Calculated properties

[HSE06 on r2SCAN geometries] amorphous Ga-Zn oxide (Ga:Zn = 1:5), O atom (bonded to 1 Ga and 3 Zn; 3.36 Å from the defect) (the lower in coupling of 2 such) at an O vacancy (charge +2; the missing O was bonded to 2 Ga and 1 Zn; nearest metals Ga at 1.9 Å, Zn at 2.2 Å, Zn at 3.3 Å, Zn at 3.5 Å and Zn at 3.5 Å) (remark: such values missed their lab check; a learned potential made the glass; includes a lasting rearrangement of the glass): ¹⁷O C_Q = -3.79 MHz
[RPBE on r2SCAN geometries] tantalum mononitride in P-62m, No. 189, tin diffusing by the vacancy mechanism, Ta sublattice, paired with V_Ta, rich limits at the elemental references or the onset of spontaneous vacancy formation, other compounds not considered (remark: the same calculation in r2SCAN missed its lab check; may not be converged with the cell's size; diffusion in real samples may be far faster): activation energy of diffusion with equilibrium vacancies, Ta-rich = 6.73 eV, activation energy of diffusion with equilibrium vacancies, N-rich = 4.76 eV
[RPBE//rev-vdW-DF2] reaction Rh(EtCp)(chd)* + O* → Rh(cyclo[CH2CHCHCHCHCH])(EtCp)* + OH* on Rh(111) precovered with 7.6 O per nm², 1.57 nm² cell, chd: 1,3-cyclohexadiene (remark: the layer rearranges into a lower form than its reference; includes a transfer of charge that depends on the cell, and is probably overstated; the layer has a lower arrangement that the search missed; the search may have missed a lower arrangement of the layer): barrier height from the separately adsorbed reactants = 0.78 eV
[r2SCAN ΔSCF] gallium(III) arsenide, (Te_{As}–Be_{Ga}) defect complex, charge 0, atom: Be with 3 As at 2.26 Å and 1 Te at 2.51 Å, part of the defect (remark: such values missed their lab check, which had only other elements; one k-point can split like atoms by about 0.3 eV): Be 1s core-level shift with respect to Be_Ga in the -1 charge state = 0.45 eV
[r2SCAN meta-GGA] gallium(III) nitride, (Li_{i}–Mn_{Ga}) defect complex, minimum-energy configuration at every charge state (remark: not checked against measurements): relaxation volume in charge state 0 = 8.1 Å^3, rate of change of formation energy with (001) in-plane biaxial tensile strain at charge 0 = -165 meV/%, strain sensitivity of the defect formation energy under [100] uniaxial tensile stress, signed minimum over orientations (q = 0) = -60 meV/%, strain sensitivity of the defect formation energy under [100] uniaxial tensile stress, signed maximum over orientations (q = 0) = -47 meV/%
[rev-vdW-DF2] atomic Al adsorbed on Al/Sc-terminated Al3Sc(111) precovered with 15.3 Al per nm², A = 2.03 nm² (remark: this method missed its lab check on clean surfaces; an adsorbed state may be short-lived; the clean surface's cell may differ in width): E_ads − E_ads(clean surface), positive if weaker = 0.34 eV
[rev-vdW-DF2] reaction AlI3* → AlI2* + I* on Al-terminated γ-TiAl(110) precovered with 4.4 N(CH3)2 per nm², A = 1.37 nm² (remark: this method missed its lab check on clean surfaces' barriers; the saddle has no imaginary mode on a rigid slab; the layer rearranges into a higher form than its reference, and a lower one may exist; any barrier to entering the layer is left out): transition-state level on the energy profile, with the gas-phase reactant as zero = 0.25 eV
[ωB97M-V/C-PCM//B3LYP-D4] the aqueous cleavage of the Si-As bond of SiH2(OH)-AsH2 (a cluster model of arsenic-doped silicon) by HF with H3O⁺, 3 further explicit waters, etchant at 1 mol/L, its parts already together, associative path (remark: this method missed its lab check): Gibbs free energy of the reactant complex relative to the separated reactants at 25 °C = 23.6 kJ/mol, Gibbs energy change at 25 °C on going from the separated reactants to transition state 1 (Si-F formation accompanied by 3 H transfers) = 60.1 kJ/mol, Gibbs free energy of the first intermediate (adduct) relative to the separated reactants at 25 °C = 16.7 kJ/mol, free energy of the hydrogen-transfer transition state TS2 with respect to the isolated reactants at 25 °C = 53.1 kJ/mol, free energy of intermediate 2 (an adduct) with respect to the isolated reactants at 25 °C = 29.7 kJ/mol, Gibbs free energy of the third intermediate (adduct) relative to the separated reactants at 25 °C = 43.7 kJ/mol
[r2SCAN meta-GGA] α-Al2O3 in R-3c, Cu on Al's site, net spin 2 μB at charge 0 and 1 μB at charge -1 (remark: such values missed their lab check): reorganisation energy λ for q = 0, starting at the q = -1 equilibrium geometry = 1.02 eV, dimensionless Huang–Rhys coupling constant S for the defect relaxing in charge state 0 from its charge -1 geometry = 15, effective mode energy in charge state 0, one-dimensional 0/-1 configuration coordinate = 55 meV, reorganisation energy λ for q = -1, starting at the q = 0 equilibrium geometry = 1.10 eV, dimensionless Huang–Rhys coupling constant S for the defect relaxing in charge state -1 from its charge 0 geometry = 16, effective mode energy in charge state -1, one-dimensional 0/-1 configuration coordinate = 55 meV
[r2SCAN with HSE06 band edges] zinc-blende Ge0.5Si0.5, Cr_{i} defect (remark: a lower state may be missing; unreliable, as a larger cell changes the relaxation energy greatly): reorganisation energy λ for hole capture by a centre of charge 0 = 0.12 eV
[optB88-vdW//rev-vdW-DF2] Si2H6 adsorbed on Co/Si-terminated CoSi(100) precovered with 1.9 (EtCp) per nm², 1.56 nm² cell (remark: the same calculation in rev-vdW-DF2 missed its lab check on clean surfaces; it may split as it lands): E_ad (negative = bound) = -2.25 eV
[LAK on r2SCAN geometries] amorphous In-Zn oxide (In:Zn = 2:1), O atom (bonded to 2 In and 1 Zn; 3.37 Å from the defect) at an O vacancy with one H 3.7 Å away (charge -1; as H on metal; the missing O was bonded to 1 In and 2 Zn; the metals nearest to the vacant site are Zn at 1.7 Å, In at 1.8 Å, Zn at 1.8 Å, Zn at 3.0 Å and In at 3.4 Å) (remark: such values missed their lab check; a learned potential made the glass; it may ionize in a larger cell; metals trap two of the electrons, and in HSE06 such forms are almost never as stable as charge +1): ¹⁷O C_Q = 1.98 MHz